YCl3 (C2/m) by r2SCAN and r2SCAN+rVV10 => optical permittivity ε_opt 2.83, lattice contribution to the static dielectric constant 2.59, n 1.68, birefringence 0.081, reflectivity below the band gap 0.065, electronic polarizability 10.8 Å³ per formula unit
Sc2(CO3)3 (I213) by HSE06 => optical permittivity ε_opt 2.84, n 1.68, birefringence 0.000, reflectivity below the band gap 0.065, electronic polarizability 15.5 Å³ per formula unit
BaCoP2O7 (P-1) by HSE06 => optical permittivity ε_opt 2.82, n 1.68, birefringence 0.046, reflectivity below the band gap 0.064, electronic polarizability 13.0 Å³ per formula unit
Na4Li5(BO3)3 (C2/c) by r2SCAN => optical permittivity ε_opt 2.43, lattice contribution to the static dielectric constant 5.71, n 1.56, birefringence 0.024, reflectivity below the band gap 0.048, electronic polarizability 16.1 Å³ per formula unit